Simulation summary

am-InGaZnO4, Zn atom (neighbours O at 1.91, 1.95, 1.98 and 2.02 Å; H at 1.76 Å; nearest metal Zn at 2.89 Å; 1.76 Å from the defect) at interstitial H (charge 0; as H on metal; nearest metals Zn at 1.8 Å, Zn at 2.4 Å, Ga at 2.4 Å, In at 2.5 Å and In at 2.9 Å) by LAK on r2SCAN geometries (remark: a learned potential made the glass; the isotropic part lacks core polarization; this form is never the stable one in HSE06) -> isotropic ⁶⁷Zn hyperfine coupling -57.4 MHz, principal ⁶⁷Zn hyperfine value (smallest in size) -38.2 MHz, principal ⁶⁷Zn hyperfine value (middle in size) -59.7 MHz, principal ⁶⁷Zn hyperfine value (largest in size) -74.2 MHz